DFT results

Within HISS, a neutral Cr vacancy defect in CrPd<sub>5</sub>P [P4/mmm, no. 123] (28-atom cell) is found to have a N(E) within ~0.4 eV of E<sub>F</sub> of 0.241 states/eV per atom, a degree of spin polarisation around E<sub>F</sub> of 11.74 %, a net μ<sub>spin</sub> per cell of 10.51 μB and a largest atomic spin magnetic moment of 3.577 μB. Neutral Rh on the Sn site in Rh<sub>3</sub>Sn [P6<sub>3</sub>/mmc, no. 194] (24-atom cell) was studied in PBEsol, where its N(E) within ~0.4 eV of E<sub>F</sub> equals 1.037 states/eV per atom.